HSE predicts that C24H16FeN10Se2 (P-1) has a computed band gap of 2.46 eV. r2SCAN+U+rVV10 predicts that Cs2TlVBr6 (Fm-3m) has a nearest neighbours (V–Br) of 2.55 Å, a nearest neighbours (Tl–Br) of 3.09 Å and a nearest neighbours (Cs–Br) of 3.99 Å.